Simulation summary

Crystal & Symmetry & Case & Functional & E_vac − E_VBM [eV] \\
\hline
Ba₃O₆Y₂(101) slab & #139 & 4.3 Å slab & LDA & 3.9 \\